First-principles data

| Compound | Symmetry | System | Functional | Remark | Result |
|---|---|---|---|---|---|
| hexagonal AlTi$_{2}$N | P6$_{3}$/mmc | molybdenum-on-aluminum substitution (MoAl) | RPBE on r2SCAN geometries | not checked against measurements | solution energy (against bulk Mo and bulk Al) 1.33 eV |
| formation of HiPr-amd* and OH* from iPr-amd* and H$_{2}$O* on the Co(0001) facet | - | HiPr-amd: N,N'-diisopropylacetamidine, iPr-amd: N,N'-diisopropylacetamidinate | harmonic transition-state theory on optB88-vdW//rev-vdW-DF2 | the same calculation in rev-vdW-DF2 missed its lab check on barriers | log10 of the forward rate constant in s⁻¹ (200 °C, per site at unit coverages) 8.4; log10 of the forward rate constant in s⁻¹ (300 °C, per site at unit coverages) 8.8; log10 of the forward rate constant in s⁻¹ (400 °C, per site at unit coverages) 9.1; log10 of the backward rate constant in s⁻¹ (300 °C, per site at unit coverages) 8.7 |
| unsaturated Si bond on an Si atom bonded to one Ge, one O and one Si near the interface of HfO$_{2}$/SiO$_{2}$ on Si$_{0.75}$Ge$_{0.25}$(001) with the in-plane lattice constant of Si | - | 0.6 Å into the Si0.75Ge0.25 from interface 1, the upper (001) face of Si0.75Ge0.25 against SiO2, total charge 0, reaction: Si• + HF → Si-F + H | RPBE + transition-state theory with a kT/h prefactor | one path at one site in one model; the released atom ends up bonded, not free; not checked against measurements | log10 of the zero-point-corrected reverse rate per second (at 125 °C) -6.4; log10 of the zero-point-corrected reverse rate per second (at 400 °C) 1.7 |
| monoclinic ZnGaInO$_{4}$ | P2/m | vacancy–tin defect pair (VIn–SnIn), ordered cation arrangement, most stable geometry at each charge q | HSEsol | the supercell may bias an open shell's anisotropy; not checked against measurements | lowest principal value of the elastic dipole (positive if it expands the crystal) (charge -1, Fermi level at the valence band top) -4.2 eV; middle principal value of the elastic dipole (positive if it expands the crystal) (charge -1, Fermi level at the valence band top) -1.6 eV; highest principal value of the elastic dipole (positive if it expands the crystal) (charge -1, Fermi level at the valence band top) 1.9 eV |
| a free-standing (-111) film of 5 cation layers cut from monoclinic (P21/c) HfO2 | - | 2×1 cell, bare | r2SCAN+rVV10 | not checked against measurements | effective coordination number in cation layer 1 (counted from the surface, mean of both faces) 5.8; effective coordination number in cation layer 2 (counted from the surface, mean of both faces) 6.8; effective coordination number in cation layer 3 (counted from the surface, mean of both faces) 6.7 |
| H solute at the Σ11 (332)/[1-10] symmetrical tilt grain boundary of bcc Mo | - | Γ = 1/0.93 atoms/nm² | r2SCAN | this method missed its lab check | segregation energy from an interstitial site in bulk Mo (negative if bound) (most stable site) -0.83 eV |
| single Cu adatom at an A-type step on Cu(111) with 50% Co in the edge row, at every other site | - | - | transition-state theory on r2SCAN+rVV10 with PBEsol's prefactor | this method missed its lab check on barriers; the added element's arrangement is assumed | rate per path of descending the step by a hop (25 °C) 30 s⁻¹; rate per path of descending the step by a hop (100 °C) 4500 s⁻¹; rate per path of descending the step by a hop (250 °C) 1.4e+06 s⁻¹; rate per path of descending the step by a hop (400 °C) 3.3e+07 s⁻¹ |
| cubic AlRu | Pm-3m | B at a vacancy trap on the Al sublattice, B adjacent to 8 Ru and 6 Al | RPBE on rescaled r2SCAN geometries | not checked against measurements; the lone vacancy reconstructs, with one Ru atom moved from its own site to a site of Al | binding energy of interstitial B to the vacancy (positive if they attract, without zero-point energy) 2.34 eV; binding energy of interstitial B to the vacancy (positive if they attract, with zero-point energy from r2SCAN) 2.43 eV |